Calculated properties

Formula; Space group; Method; Calculated band-gap energy [eV]; experiment
clinoenstatite (magnesium metasilicate); -; DFT-HSE06; 6.74; MgSiO3 (enstatite, Pbca): band gap = 8.8 eV (300 K, normal-incidence specular reflectance)
ZnNiO3; R-3; r2SCAN+rVV10; 1.23; -
cubic CaPo (calcium polonide); Fm-3m, #225; DFT-HSE06; 2.12; -
orthorhombic Ag12Ti5SnS18; C222_1, #20; DFT-HSE06; 1.08; -
Li2Mg3BeIn2Te8; C2; DFT-HSE06; 2.62; -
CaSiAs2; I-42d; HSE06+D3; 1.35; -
orthorhombic CeNi3; Immm, #71; DFT-r2SCAN; 0.00; -
monoclinic InGa5O8F2; C2/m, #12; rev-vdW-DF2; 2.01; -
monoclinic Ru2Ir3Sb5Te5; Pc, #7; r2SCAN+rVV10; 0.71; -
rhombohedral Sc16HfSi15O56; R-3m, #166; DFT-HSE06; 5.48; -
La3TaSe3S4; P63; DFT-r2SCAN; 1.56; -
tetragonal Be2GeSiN4; I-4, #82; DFT-r2SCAN; 4.05; -